Simulation summary

PtRuO4 in P21/c by optB86b-vdW => calculated Eg 0.0 eV
CuBC4N4 in P-43m by B1WC => median photon energy of the optical transitions 9.116 eV
AmOBr in P4/nmm, neutral Cu interstitial, 24-atom cell by DFT (r2SCAN) => M_tot per cell 49 Bohr magnetons, highest spin moment of any atom 5.490 Bohr magnetons
ordered Cd0.75Zn0.25Te in Cm by DFT (r2SCAN) => directionally averaged hole effective mass (harmonic mean) 0.282 m_0
Bi4Ti in C2/c by DFT (r2SCAN) => cell volume per atom 29 Å³ per atom
Al6Cu5Ni in Cmmm, (010) surface plane, 12.3 Å film by DFT (r2SCAN) (remark: doubtful: the k-mesh, or the interpolation on it, may be too coarse) => electron work function 4.6 eV
coesite (SiO2) by DFT (r2SCAN) => ΔEf -3.0 eV/atom; vs experiment: formation enthalpy = -906 kJ/mol (coesite)
Al7P4SbAs2 in P1 by DFT (r2SCAN) => ΔEf -0.6 eV/atom
GaSF, Vac_S^0 center in a sheet, 48-atom cell by hybrid DFT (HSE06) (remark: doubtful) => ionisation energy 7.0 eV
Sn3TaS6Se2 in Pm, 2D slab, 2 layers by HISS => electronic density of states near the Fermi level (within about 0.2 eV) 0.117 states/eV per atom
Y5Fe2 in C2/c by MACE-MPA-0 (machine-learned potential) => bulk modulus 50 GPa
Ti2ZrHf3S4Se8 in P1 by rVV10 (remark: doubtful: the cells may differ in a second way, such as a distortion that only some of them made, so their differences needn't come from the stated change) => mixing enthalpy with respect to C2/m Hf2TiS2Se4 and C2/m Zr2TiS2Se4 -0.398 meV per atom
Al2Ru in I4/mmm, Hf_Ru center, 1 in 9 by mBEEF (remark: doubtful: it includes the strain energy of another functional's geometry) => substitutional energy 3.8 eV
Al2BP3 in Imm2, (100) surface plane, 7.2 Å film by HSE12s (remark: doubtful: it includes the strain energy of another functional's geometry) => γ_surf 1.0 J/m^2
Al2FeLaO6 in R3 by DFT (LDA) (remark: not the ground state) => calculated largest Eg near the Fermi energy 0.867 eV, calculated E_LUMO − E_HOMO 0.867 eV
Ni7Pd2Fe2Mn in P-4m2 by DFT (r2SCAN) => electronic density of states near the Fermi level (within about 0.4 eV) 0.544 states/eV per atom, spin polarization around the Fermi energy -48.72 %, highest spin moment of any atom 3.883 Bohr magnetons
Pd3PtNi4Ge2Ti2 in I4mm by DFT (r2SCAN) => volumetric mass density 9.838 g/cm^3, average nearest-neighbor distance ⟨dNN⟩ 2.443 Å, lattice constant a 5.137 Å, c-axis length 12.66 Å, average nearest-neighbor distance around Pd (CN = 13) 2.868 Å, average nearest-neighbor distance around Pt (CN = 13) 2.876 Å
Ni4LaGe2 in I4/mcm, (101) surface plane, 10.5 Å film by DFT (r2SCAN) => electronic density of states near the Fermi level (within about 0.2 eV) 0.679 states/eV per atom
Sn3Ge3Si8 in R3m, H_Ge center (site 3 of 3), 1 in 9 by r2SCAN+rVV10 => calculated E_LUMO − E_HOMO 0.000 eV
Ti2NbGe6 in C222 by DFT (r2SCAN) => calculated Eg 0.0 eV
Zn2PdCaGe in Imm2 by DFT (r2SCAN) => cell volume per atom 19 Å³ per atom
Sn5Ge4Si3 in Cm, Vac_Ge^0 center (next to 2 Ge and 2 Si), 36-atom cell by DFT (PBEsol) => electronic density of states near the Fermi level (within about 0.4 eV) 0.191 states/eV per atom
Al5InP4As2 in Pm, Vac_P^0 center (site 2 of 4), 24-atom cell, from the pure elements by DFT (r2SCAN) => defect formation energy 4.5 eV
ordered Si0.5Ge0.3125Sn0.1875 in P3m1, Mn_Si center (site 5 of 8), 1 in 24 by r2SCAN+rVV10 (remark: doubtful: the moment doesn't fit the electron count, so bands are partly filled on this k-mesh) => M_tot per cell 3.5 Bohr magnetons, highest spin moment of any atom 3.709 Bohr magnetons
BiAcNa2Se4 in P2/m, Bi_Ac^0 center, 32-atom cell, from the pure elements by DFT (r2SCAN) => defect formation energy 4.6 eV
Hf2MgC in R3m, Si_C center, 1 in 7 by hybrid DFT (HSE06) => electronic density of states near the Fermi level (within about 0.4 eV) 0.463 states/eV per atom
AlB2-type ZrB2 in P6/mmm, vanadium substitutional on Zr, 1 in 8 by rev-vdW-DF2 (remark: doubtful: it includes the strain energy of another functional's geometry) => substitutional energy 1.8 eV
CsCO3 in R-3c, Vac_O^0 center, 40-atom cell, from the pure elements by DFT (r2SCAN) (remark: doubtful: the cells may be in different spin or electronic states, so their differences needn't come from the stated change) => defect formation energy -3.6 eV
Pb2MgS2Se in P3m1, (11-20) surface plane, 6.1 Å film by hybrid DFT (HSE06) => calculated smallest valence-to-conduction band gap at the same k-point 1.486 eV
InSbTe4 in C2/m, (010) surface plane, 4.3 Å film by hybrid DFT (HSE06) => calculated smallest valence-to-conduction band gap at the same k-point 0.814 eV
PtBa3O4 in I4/mmm by DFT (LDA) => calculated largest Eg near the Fermi energy 1.717 eV, calculated E_LUMO − E_HOMO 1.717 eV
Ga2AuPtLa in P4/nmm by DFT (r2SCAN) => lattice constant a 4.425 Å, c-axis length 10.32 Å, volumetric mass density 11.02 g/cm^3, average nearest-neighbor distance ⟨dNN⟩ 2.688 Å, minimum interatomic distance 2.462 Å